Calculated properties

formula  system  method  remark  result
aqueous cleavage of the Si-As bond of Si(OH)3-AsH2 (a cluster model of arsenic-doped silicon) by HF  3 extra explicit H2O, [etchant] = 1 M, associative alternative to the lowest pathway found  ωB97M-V/C-PCM//B3LYP-D4  this method missed its lab check  activation free energy at 25 °C (largest rise from the reactants or any earlier minimum) 64.3 kJ/mol
the aqueous cleavage of the Si-O bond of Si(CH3)3-OH (a cluster model of a low-k organosilicate) by HF with H3O⁺  3 further explicit waters, etchant at 1 mol/L, its parts already together, direct path with no adduct  ωB97M-V/C-PCM//B3LYP-D4  this method missed its lab check  activation free energy at 25 °C (largest rise from the reactants or any earlier minimum) 53.6 kJ/mol; log10 of the Eyring rate constant per bond (s⁻¹) at 25 °C and 1 M preassociated etchant 3.4
the aqueous cleavage of the Si-H bond of Si(SiH3)F2-H (a cluster model of silicon) by HF  3 further explicit waters, etchant at 1 mol/L, associative path  ωB97M-V/SMD//B3LYP-D4  this method missed its lab check  activation free energy at 25 °C (largest rise from the reactants or any earlier minimum) 51.4 kJ/mol; log10 of the pseudo-first-order Eyring rate constant per bond in s⁻¹ at 25 °C and 1 mol/L etchant 3.8; base-10 logarithm of the second-order rate constant per bond in L/(mol·s) from the Eyring equation at 25 °C and infinite dilution 3.8
breaking of the silicon-silicon bond in Si(SiH$_3$)$_3$-SiH$_3$ (a molecular model of silicon) by the F⁻ ion in water  3 more waters included explicitly, 1 mol dm⁻³ etchant, proceeds directly with no adduct  r²SCAN-D4/SMD//B3LYP-D4  this method missed its lab check  activation free energy at 25 °C (largest rise from the reactants or any earlier minimum) 133.1 kJ/mol; log10 of the pseudo-first-order Eyring rate constant per bond in s⁻¹ at 25 °C and 1 mol/L etchant -10.5